DFT results

compound	space group	theory	remark	total magnetic moment per atom [μB/atom]
Ba2LaRuO6	R-3	rSCAN	not the ground state	0.30
Ir<sub>2</sub>AsPO<sub>8</sub>	Imm2	vdW-DF-cx	doubtful: the cell isn't fully relaxed	0.08